## tetragonal Co2HfGa [P4/mmm, no. 123]
DFT (r2SCAN) results
average spin moment ms per Co site including the moments it induces: 0.52 Bohr magnetons

## ZnPtIrO6 [P-31c]
DFT (r2SCAN) results
average spin moment ms per Ir site including the moments it induces: 2.79 Bohr magnetons

## monoclinic Li3Al2CrO6 [C2/m, no. 12]
r2SCAN+U results
average spin moment ms per Cr site including the moments it induces: 3 Bohr magnetons

## KFeCl3 [Pnma]
r2SCAN+U results
average spin moment ms per Fe site including the moments it induces: 4 Bohr magnetons

## cubic Ra2TaMoO6 [Fm-3m, no. 225]
DFT (r2SCAN) results
average spin moment ms per Mo site including the moments it induces: 2.86 Bohr magnetons

## rhombohedral LaCo2Cu [R-3m, no. 166]
DFT (r2SCAN) results
average spin moment ms per Co site including the moments it induces: 1.15 Bohr magnetons

## monoclinic Cu2Ti3O8 [C2/m, no. 12]
DFT (r2SCAN) results
average spin moment ms per Cu site including the moments it induces: 1 Bohr magnetons

## rhombohedral LiGdTe2 [R-3m, no. 166]
r2SCAN+rVV10 results
average spin moment ms per Gd site including the moments it induces: 7 Bohr magnetons

## monoclinic MnFeSi2O6 [C2/c, no. 15]
r2SCAN+U results
average spin moment ms per Mn site including the moments it induces: 5 Bohr magnetons
average spin moment ms per Fe site including the moments it induces: 4 Bohr magnetons

## RbPd(SO4)2 [P-1]
DFT (r2SCAN) results
average spin moment ms per Pd site including the moments it induces: 1 Bohr magnetons

## cubic MgNbMn4 [F-43m, no. 216]
DFT (r2SCAN) results
average spin moment ms per Mn site including the moments it induces: 2.28 Bohr magnetons

## monoclinic Cs2KMn(CN)6 [P21/c, no. 14]
DFT (r2SCAN) results
average spin moment ms per Mn site including the moments it induces: 2 Bohr magnetons

## tetragonal Rb2OsCl5F [I4mm, no. 107]
r2SCAN+rVV10 results
average spin moment ms per Os site including the moments it induces: 2 Bohr magnetons

## tetragonal K3MnBr5 [I4/mcm, no. 140]
r2SCAN+U+rVV10 results
average spin moment ms per Mn site including the moments it induces: 5 Bohr magnetons

## monoclinic FeZrBr6 [C2/c, no. 15]
r2SCAN+U+rVV10 results
average spin moment ms per Fe site including the moments it induces: 4 Bohr magnetons

## monoclinic Cs2AuF6 [C2/m, no. 12]
DFT (r2SCAN) results
average spin moment ms per Au site including the moments it induces: 1 Bohr magnetons